[r2SCAN+D3(BJ)-ATM] Al2CuTi3(001) surface [P2/m], 6.8 Å film: workfunction = 4.25 eV
[r2SCAN] Ca2Sr3Ba4(010) surface [C2/m], 6.7 Å film: mean nearest-neighbour (NN) spacing = 3.932 Å, z_max − z_min of the slab's atomic positions = 3.748 Å, minimum nearest-neighbour distance = 3.834 Å
[PBEsol] Mo2WGe4Si2(100) surface [Fmm2], 9.2 Å film: γ_surf = 2.08 J/m^2
[optB88-vdW] TaCa2Na3O6(001) surface [Fddd], 14.6 Å film: IP = 3.89 eV
[HSEsol+SOC] Pt2Mo [Immm]: N(E) within ~0.2 eV of E_F = 0.509 states/eV per atom, ⟨v_F⟩ = 5.954 10⁵ m/s
[HSE06] NiSi2 [Fm-3m], (311) surface, 9.8 Å film: workfunction = 5.11 eV; vs expt.: NiSi2 (Fm-3m): work function = 5.03 eV
[r2SCAN] AlGa2Co3 [P4/mmm], Va_Al[0] center, 24-atom cell: N(E) within ~0.4 eV of E_F = 0.401 states/eV per atom
[TASK] TiHfTe4 [P2/m], 2D sheet, 1 layer: workfunction = 4.65 eV